DFT results

[DFT-r2SCAN] low-density non-crystalline InGaZnO₄ (mass density 4.75 g/cm³), O atom (bonded to 1 In and 2 Ga; 2.17 Å from the defect) at interstitial H (charge -1; as a hydroxyl; nearest metals In at 2.7 Å, In at 2.8 Å, In at 2.8 Å, Ga at 2.8 Å and Ga at 2.9 Å) (remark: not checked against measurements; a learned potential made the glass; it may ionize in a larger cell; metals trap two of the electrons, and in HSE06 such forms are almost never as stable as charge +1; includes a lasting rearrangement of the glass; without the cell's charged background, about 0.2 eV higher per unit of positive charge; with the core hole its sign may differ): initial-state ΔBE(O 1s) vs. the O mean in the defect-free film = 0.43 eV, O 1s BE shift (initial state only, same atom, defective minus pristine) = -0.03 eV